Computed values

* a-InGaO (In:Ga = 1:5), Ga atom (neighbours O at 1.86, 1.92 and 1.94 Å; nearest metal Ga at 3.09 Å; 1.55 Å from the defect) with the most spin in its sphere at an O vacancy (charge +1; the missing O was bonded to 1 In and 2 Ga; nearest metals Ga at 1.5 Å, Ga at 2.5 Å, In at 2.6 Å, In at 3.4 Å and Ga at 3.6 Å): HSE06 on r²SCAN geometries (remark: not checked against measurements; a learned potential made the glass; this method's Ga and In couplings were 30 to 70% too small in two measured radicals; the isotropic part lacks core polarization; this form is never the stable one in HSE06) A$_{iso}$(⁶⁹Ga) 3359 MHz, smallest-magnitude principal value of the ⁶⁹Ga hyperfine tensor 3286 MHz, ⁶⁹Ga hyperfine principal value (intermediate in magnitude) 3287 MHz, largest-magnitude ⁶⁹Ga A-tensor principal component 3503 MHz
* a free-standing (111) film of 5 cation layers cut from monoclinic (P21/c) HfO2, with 3 NH3 taken up on each face per 49 Å² cell: r²SCAN+rVV10 (remark: not checked against measurements) diagonal component of the surface stress tensor along the 7.26 Å cell edge (tension positive) 2.63 N/m, surface stress ⊥ 7.26 Å cell edge (+ tensile, − compressive) 0.24 N/m, absolute shear surface stress along the 7.26 Å lattice vector 0.60 N/m